Computed values

According to HSE06, the (0001) surface of Ni2Sn3 (P63/mmc) (18.5 Å film) has a density of electronic states g(E) within roughly 0.2 eV on either side of the Fermi level of 0.352 states/eV per atom.
According to HSE06, tetragonal MnFe₃Ni (I4mm) has a density of electronic states g(E) within roughly 0.2 eV on either side of the Fermi level of 0.394 states/eV per atom, a degree of spin polarisation around EF of -47.34 % and a maximum local spin moment of 3.228 μ_B.
At the PBEsol level, the triclinic Ti₄Nb₂Mo(001) surface (P1̄) (18.1 Å film) shows a density of electronic states g(E) within roughly 0.2 eV on either side of the Fermi level of 1.411 states/eV per atom.
According to HSE06, a (101) slab of Ti₂Ni (about 14 Å thick ({310} on the underlying cubic axes), with Zr for the outermost Ti) has a density of electronic states g(E) within roughly 0.2 eV on either side of the Fermi level of 0.621 states/eV per atom.
According to r²SCAN+D3(BJ), a 2D sheet of monoclinic TaS₅ (P2₁/m) (2 layers) has a density of electronic states g(E) within roughly 0.2 eV on either side of the Fermi level of 0.257 states/eV per atom.
According to r2SCAN, the tetragonal ScAuAg(100) surface (P4/nmm) (7.0 Å film) has a density of electronic states g(E) within roughly 0.2 eV on either side of the Fermi level of 0.553 states/eV per atom.
According to HSE06, the orthorhombic In₅AlAs₃Sb₃(010) surface (Amm2) (8.6 Å film) has a density of electronic states g(E) within roughly 0.2 eV on either side of the Fermi level of 0.338 states/eV per atom.
According to PBEsol, the trigonal Ta₂W₃Mo₄(112̄0) surface (P3̄m1) (8.9 Å film) has a density of electronic states g(E) within roughly 0.2 eV on either side of the Fermi level of 0.718 states/eV per atom.
According to HSEsol, the tetragonal La₅Cu₄Zn(110) surface (P4/mmm) (10.2 Å film) has a density of electronic states g(E) within roughly 0.2 eV on either side of the Fermi level of 0.821 states/eV per atom.
At the PBEsol level, the hexagonal Hf₄BiAsP₂(112̄0) surface (P6̄m2) (3.7 Å film) shows a density of electronic states g(E) within roughly 0.2 eV on either side of the Fermi level of 0.538 states/eV per atom.
According to vdW-DF-cx, the trigonal Mn₂Ga₂Si(101̄0) surface (P3̄m1) (10.4 Å film) has a density of electronic states g(E) within roughly 0.2 eV on either side of the Fermi level of 0.575 states/eV per atom, a degree of spin polarisation around EF of 12.91 % and a maximum local spin moment of 3.526 μ_B.
According to HSE06, the monoclinic MnPt₂Cu₆(001) surface (C2/m) (11.1 Å film) (remark: not the ground state) has a density of electronic states g(E) within roughly 0.2 eV on either side of the Fermi level of 0.219 states/eV per atom, a degree of spin polarisation around EF of -3.78 % and a maximum local spin moment of 4.263 μ_B.